Computed values

According to ωB97X-D3(BJ), the gas-phase formation of Ti(CH3CH2O)Br3 and HBr from TiBr4 and CH3CH2OH by protonolysis has a ΔS_r(T = 298 K, P = 1 bar) of 1.2 J/(mol K) and a ΔZPE_rxn of -11.3 kJ/mol.

At the ωB97X-D3(BJ) level, the gas-phase protolysis SiH2FN(CH3)2 + HF → SiHF2N(CH3)2 + H2 shows a ΔS_r(T = 298 K, P = 1 bar) of -18.0 J/(mol K) and a ΔZPE_rxn of -11.8 kJ/mol.

According to ωB97X-D3(BJ), the gas-phase ligand exchange SiH2(CH3)(N(CH3)2) + BH3 → SiH3N(CH3)2 + BH2CH3 has a ΔS_r(T = 298 K, P = 1 bar) of 25.9 J/(mol K) and a ΔZPE_rxn of 1.8 kJ/mol.

According to ωB97X-D3(BJ), the gas-phase silylation of the 1,5-cyclooctadiene complex Ru(CH2CHCH2)2(cod) with SiH4 to Ru(CH2CHCH2)(SiH3)(cod) + CH3CHCH2 (cod: 1,5-cyclooctadiene) has a ΔS_r(T = 298 K, P = 1 bar) of 69.4 J/(mol K) and a ΔZPE_rxn of -0.8 kJ/mol.

At the ωB97X-D3(BJ) level, the ligand redistribution Ga(C2H5)3(g) + Al(CH3)3(g) → Ga(C2H5)2(CH3)(g) + Al(C2H5)(CH3)2(g) shows a ΔS_r(T = 298 K, P = 1 bar) of 21.9 J/(mol K).